Calculated properties

formula  method  result
a-Pt0.50Si0.50/Si interface model 3 with Sn_Si in plane 4 (site 1, 4 Si in the first shell)  r2SCAN meta-GGA  volume added by the dopant 7.18 Å³; energy left once the dopant is taken out 0.0022 eV; volume change left once the dopant is taken out, in size 0.052 Å³
(10-13) ruthenium grain boundary doped with O interstitially in void 1 and substitutionally on the loosely packed Ru site  PET-MAD (a learned potential)  segregation energy per defect -1.15 eV; boundary energy -1.04 J/m²; excess volume 0.894 Å
Σ17(334) grain boundary in Mo with S at interstitial sites 1 and 3  PET-MAD (a learned potential)  segregation energy per defect -2.04 eV; excess volume 0.918 Å
Sb for Si in plane 1 (site 1, with 3 Ti, 2 Ge and 1 Si as neighbours) at a contact of amorphous Ti0.62(Si,Ge)0.38 on Si0.5Ge0.5, sample 3  r2SCAN (VASP, relaxed)  segregation energy from the bulk -1.38 eV; shift of the electron barrier 0.0331 eV; volume added by the dopant 6.94 Å³
substitutional S on Ge site 4 of plane 2, with 2 Ge and 2 Si nearest neighbors, in wide sample 1 of an amorphous Ti0.50(Si,Ge)0.50 contact to Si0.5Ge0.5  PET-MAD (a learned potential, unrelaxed)  segregation energy from the bulk -1.01 eV
Si hopping along Si⁰-C(for Si¹⁺)-O at a Si(110)/SiO2 interface, model G (entry 55: Si-Si 2.34 Å, Si-O-Si 150°) at -9.0% strain  PET-MAD (a learned potential)  formation energy relative to the atom in crystalline Si 4.16 eV; energy change in the hop -2.42 eV
oxygen on Re(0001), after 1000 L of O2 at 350 K  kinetic Monte Carlo on BEEF-vdW (VASP)  oxygen coverage 0.77 ML
substitutional Sn on Si site 3 (5 Ti and 2 Si neighbors) in the film of the amorphous Ti0.50Si0.50/Si contact (sample 23)  HSE06 + spin-orbit coupling  segregation energy from the bulk -0.384 eV; shift of the electron barrier -0.0683 eV
O/Ag(111) at -4% strain  BEEF-vdW (Quantum ESPRESSO)  O adsorption energy at 1/4 ML -0.0454 eV; change in work function at 1/4 ML 1.4 eV
Σ11(113) grain boundary in Cu with C at interstitial site 1 (2-fold supercell)  LDA (VASP, on a learned potential's structure)  segregation energy per defect -0.909 eV; boundary energy -0.331 J/m²
monolayer Al/Ag(111) surface with adsorbed oxygen  the mean of r2SCAN and BEEF-vdW  O adsorption energy at 1/4 ML -4.47 eV; O adsorption energy from 1/4 to 1/2 ML -4.57 eV; O adsorption energy from 1/2 to 1 ML -5.50 eV; change in work function at 1/4 ML -0.18 eV; upright O vibration at 1/4 ML 333 cm⁻¹; energy of swapping the top two layers under oxygen 2.1 eV/atom
oxygen chemisorbed on a one-atom-thick cobalt overlayer on the (111) face of nickel at +2 percent strain  r2SCAN (our DFT code)  O adsorption energy at 1/4 ML -2.85 eV; O adsorption energy from 1/4 to 1/2 ML -1.93 eV; O adsorption energy from 1/2 to 1 ML -1.36 eV; upright O vibration at 1/4 ML 487 cm⁻¹
oxidative addition of the ClH2Si–I bond to AlH  MP2 (PySCF)  binding energy of the complex 35.38 kJ/mol; insertion barrier 6.52 kJ/mol; reaction energy -187.51 kJ/mol
silicon jump from O past Si⁴⁺ to the NH that replaces O, around site 19 in model A of the Si(001)–SiO2 interface (Si–O–Si bond angles 144° and 155°)  r2SCAN (CP2K, on a learned potential's structure)  formation energy relative to the atom in crystalline Si 2.68 eV; energy change in the hop 0.729 eV
W Σ3(112) GB with interstitial N (site 1) and substitutional Cl (large-volume site) in a 2× supercell  PET-MAD (a learned potential)  segregation energy per defect -1.77 eV; excess volume 1.01 Å
single lead atom migrating along the O–Si⁴⁺–O linkage around site 4 (Si–O–Si angles 128° and 177°) at the model A Si(110)–SiO2 interface subjected to -9.0% strain  PET-MAD (a learned potential)  formation energy relative to the atom in crystalline Si 0.679 eV; energy change in the hop -1.50 eV